First-principles data

At the PET-OMat-S (machine-learned potential) level, rhombohedral TlInGeCl3I3 (R3m, rhombohedral) (remark: doubtful: the cell and its end members may not have kept one structure) shows an alloy formation enthalpy from the R3m parent compounds Tl2GeCl3I3 and In2GeCl3I3 of -0.409 meV atom⁻¹.